Simulation summary

Task: estimate the DFT (LDA) result for Ga3SbAs2 (11-20) in P3m1 (10.4 Å film).
Answer: ionization potential 5.0 eV

Q: What does DFT (PBEsol) give for PbMgSe2 (11-20) in R-3m (6.1 Å film)?
A: The electron affinity is 4.2 eV.